AgBaFS (space group P4/nmm, no. 129) by r²SCAN → optical permittivity ε_opt 4.70, ε_ionic 11.2, refr. index 2.17, Δn 0.233, sub-bandgap reflectance 0.136, electronic polarizability 11.1 Å³ per formula unit
BiMnO3 (space group C2/c) by r2SCAN+U and PBEsol+U → optical permittivity ε_opt 11.4, ε_ionic 30.1, refr. index 3.37, Δn 0.244, sub-bandgap reflectance 0.295, electronic polarizability 11.6 Å³ per formula unit
BaMgO6SrTe (space group F-43m, no. 216) by r²SCAN → optical permittivity ε_opt 3.60, ε_ionic 13.5, refr. index 1.90, Δn 0.000, sub-bandgap reflectance 0.096, electronic polarizability 14.4 Å³ per formula unit
O9Pb3Ti2Zr (space group Pmm2, no. 25) by r²SCAN → optical permittivity ε_opt 5.84, ε_ionic 78.2, refr. index 2.42, Δn 0.069, sub-bandgap reflectance 0.172, electronic polarizability 30.1 Å³ per formula unit
Pb3Mg3(TeO6)(PO4)2 (space group P321) by HSE06 → optical permittivity ε_opt 3.29, refr. index 1.81, Δn 0.043, sub-bandgap reflectance 0.084, electronic polarizability 33.1 Å³ per formula unit
AgMg2InTe4 (space group I-42m) by r2SCAN and r2SCAN+rVV10 → optical permittivity ε_opt 6.68, ε_ionic 2.23, refr. index 2.58, Δn 0.036, sub-bandgap reflectance 0.195, electronic polarizability 41.8 Å³ per formula unit
Bi(HSeO3)(SeO3) (space group Cmc21) by HSE06 → optical permittivity ε_opt 3.19, refr. index 1.79, Δn 0.232, sub-bandgap reflectance 0.080, electronic polarizability 16.5 Å³ per formula unit
CrIn2S6Sc (space group R3, no. 146) by HSE06 → optical permittivity ε_opt 7.84, refr. index 2.80, Δn 0.008, sub-bandgap reflectance 0.224, electronic polarizability 34.1 Å³ per formula unit
huntite-type B4O12Sc3Y by r²SCAN → optical permittivity ε_opt 3.44, ε_ionic 8.92, refr. index 1.85, Δn 0.080, sub-bandgap reflectance 0.090, electronic polarizability 23.1 Å³ per formula unit
zircon-type lutetium arsenate by r²SCAN → optical permittivity ε_opt 3.43, ε_ionic 6.06, refr. index 1.85, Δn 0.118, sub-bandgap reflectance 0.089, electronic polarizability 8.06 Å³ per formula unit
Al2O5V (space group Cmcm, no. 63) by r2SCAN+U and HSE06 → optical permittivity ε_opt 3.91, ε_ionic 13.3, refr. index 1.98, Δn 0.115, sub-bandgap reflectance 0.108, electronic polarizability 9.45 Å³ per formula unit
Ba9O24Si6Y2 (space group R-3, no. 148) by HSE06 → optical permittivity ε_opt 3.14, refr. index 1.77, Δn 0.022, sub-bandgap reflectance 0.078, electronic polarizability 64.3 Å³ per formula unit
F6VY (space group Fm-3m, no. 225) by r2SCAN+U and HSE06 (remark: has imaginary modes) → optical permittivity ε_opt 2.02, ε_ionic 3.42, refr. index 1.42, Δn 0.000, sub-bandgap reflectance 0.030, electronic polarizability 8.39 Å³ per formula unit
AsGaSiTe (space group P3m1, no. 156) by HSE06 → optical permittivity ε_opt 9.26, refr. index 3.04, Δn 0.485, sub-bandgap reflectance 0.255, electronic polarizability 18.4 Å³ per formula unit
double perovskite IrMgO6Sm2 by PBEsol+U → optical permittivity ε_opt 6.97, ε_ionic 11.0, refr. index 2.64, Δn 0.286, sub-bandgap reflectance 0.203, electronic polarizability 18.7 Å³ per formula unit
KPbPS4 (space group Pnma) by r2SCAN and r2SCAN+rVV10 (remark: has imaginary modes) → optical permittivity ε_opt 5.01, refr. index 2.24, Δn 0.351, sub-bandgap reflectance 0.146, electronic polarizability 24.4 Å³ per formula unit, highest longitudinal-optic (LO) polar mode frequency 587 cm-1